Simulation summary

1. NiSi2 on Si, type A, Cu first, doped to 3 × 10²⁰ cm⁻³: r²SCAN Fermi level's depth in the slab's own bands 0.00 eV, log10 of the n-type contact resistivity -9.27 Ω cm², log10 of the p-type contact resistivity -8.37 Ω cm²
2. CoSi2 on Si, type A, Cu first, doped to 3 × 10²⁰ cm⁻³: r²SCAN Fermi level's depth in the slab's own bands 0.00 eV, log10 of the n-type contact resistivity -9.22 Ω cm², log10 of the p-type contact resistivity -8.47 Ω cm²